Computed values

[a mean-field microkinetic model on r2SCAN+rVV10//rev-vdW-DF2 (worse than guessing on published processes)] thermal atomic layer deposition of Pt on Pt(111) using (MeCp)PtMe3 followed by O3, doses: 10 Pa for 2 s then 100 Pa for 10 s, with 5 s purges (remark: this model missed its lab check; depends on steps whose barriers are unknown; the model has no sink for the precursor's carbon, so any that stays limits growth; no sign that the precursor is stable; saturation is unsure, as dense layers rebuild the surface): highest temperature of the ALD window (scanned from 50 to 400 °C) = 400 °C